{"compound": "Ca3MgCuSe5", "space_group": "Imm2", "method": "GGA-PBEsol", "remark": "doubtful: the cell and its end members may not have kept one structure", "excess enthalpy over a mechanical mixture of Immm Mg4CuSe5 and Immm Ca4CuSe5 [meV/atom]": 27.04}